DFT results

## Co₂Ir₂C (P4/mmm)
LDA results
remark: doubtful: the cell and its end members may not have kept one structure
ΔH_mix relative to Co₄C (Pm3̄m) and Ir₄C (Pm3̄m): -47.78 meV/atom